DFT results

- zincblende zinc sulphide in No. 216: DFT (PBE) energy relative to the P63mc (form 1) phase -0.77 meV atom⁻¹
- rock-salt SiC in Fm-3m: PET-OMat-S (machine-learned potential) energy relative to the P63mc (form 1) phase 755.0 meV atom⁻¹